DFT results

[r2SCAN+rVV10] Cu adatom on free-standing graphene with a hexavacancy (one six-membered ring missing) whose 6 rim atoms are replaced by O, at the top of the penetration barrier (remark: the spin state depends on the k-mesh): Hirshfeld moment on Cu = 0.49 Bohr magnetons, net spin magnetization = 0.76 Bohr magnetons